Calculated properties

Task: estimate the PBE result for a neutral Ga vacancy (site 2 of 3) in InGaP2 in P3m1 (36-atom cell).
Answer: mean outward relaxation of the nearest neighbours around the defect -0.016 Å and maximum host-atom displacement 0.175 Å

Task: estimate the r2SCAN result for a neutral missing Sb atom (next to 2 Al and 2 Ga) in gallium aluminum antimonide Ga2AlSb3 in No. 8 (30-atom cell).
Answer: mean outward relaxation of the nearest neighbours around the defect -0.345 Å and maximum host-atom displacement 0.664 Å

Task: estimate the PBEsol result for a neutral Ge-on-Sn antisite in SnGeO4 in Cmmm (24-atom cell).
Answer: mean outward relaxation of the nearest neighbours around the defect -0.103 Å and maximum host-atom displacement 0.133 Å

Task: estimate the PBEsol result for a neutral Al vacancy in Sc3Al2N5 in R-3m (40-atom cell).
Answer: mean outward relaxation of the nearest neighbours around the defect 0.115 Å and maximum host-atom displacement 0.118 Å

Q: What does PBE give for a neutral missing O atom (site 1 of 2) in Mg2TiGeO6 in No. 146 (40-atom cell)?
A: The mean outward relaxation of the nearest neighbours around the defect is 0.059 Å and the maximum host-atom displacement is 0.293 Å.

Q: What does PBE give for a neutral missing Te atom (next to 1 Cd and 3 Zn) in magnesium cadmium zinc telluride MgCdZnTe3 in No. 156 (24-atom cell)?
A: The mean outward relaxation of the nearest neighbours around the defect is -0.044 Å and the maximum host-atom displacement is 1.293 Å.

Q: What does PBEsol give for a neutral K-on-Cs antisite in CsKH2F4 in I422 (under -1.5% of biaxial strain in the (001) plane, 32-atom cell)?
A: The mean outward relaxation of the nearest neighbours around the defect is -0.152 Å and the maximum host-atom displacement is 0.177 Å.

Q: What does PBE give for a neutral missing Ba atom in barium strontium titanium oxide BaSrTi2O6 in No. 107 (40-atom cell)?
A: The mean outward relaxation of the nearest neighbours around the defect is 0.027 Å and the maximum host-atom displacement is 0.083 Å.